Calculated properties

| Formula | Case | Theory | Remark | Length of the newly formed H-O bond in the product [Å] | Length of the newly formed H-Ga bond in the product [Å] |
|---|---|---|---|---|---|
| bare (010) surface of β-Ga<sub>2</sub>O<sub>3</sub> | reaction H2 → H* + H* (dissociative adsorption), periodic surface cell, 1.37 nm² | r²SCAN+rVV10 | a product with both H on O may be much lower | 0.97 | 1.56 |